Computed values

AlAs (110) (12.0 Å thick film) was studied in r²SCAN, where its surface formation energy equals 0.87 J m⁻². Within PBE+U, a 2D slab of CdNiCl4 (C2/m, No. 12) (1L) is found to have a net magnetic moment μ of 0.33 μB/atom. MgGeTi2O6 (R3, No. 146) was studied in SCAN (remark: doubtful: it includes the strain energy of another functional's geometry), where its mixing energy relative to MgTiO3 and GeTiO3 in the R-3 structure equals 98.58 meV atom⁻¹. Within PBE, a Hf atom occupying a Ta lattice site (Hf_Ta) in ordered NaTa0.5Nb0.5O3 (R3, No. 146) (1 of 4 replaced) is found to have a total spin moment m_s of the cell of 1 Bohr magnetons and a highest spin moment of any atom of 0.102 Bohr magnetons. Within optB88-vdW, eta-AuSn4 (001) (Ccce, No. 68) (13.0 Å thick film) (remark: doubtful: it includes the strain energy of another functional's geometry) is found to have a surface formation energy of 0.54 J m⁻². Within PBEsol, EuGe2-type BaSi2 (11-20) (8.1 Å thick film) is found to have a work function of 3.18 eV. Fe8Co4Ni3Pd (Pmm2) was studied in PET-OMat-S (machine-learned potential), where its atomic volume equals 11.6 Å^3/atom. ordered Ba0.5Sr0.5TiO3 (Fm-3m, No. 225) was studied in PBEsol, where its crystallographic density D_x equals 5.646 g cm⁻³, its mean nearest-neighbour (NN) spacing equals 2.134 Å, its a-axis lattice constant equals 7.885 Å, its Sr–neighbour distance averaged over the 12 closest atoms equals 2.788 Å and its Ba–neighbour distance averaged over the 12 closest atoms equals 2.788 Å.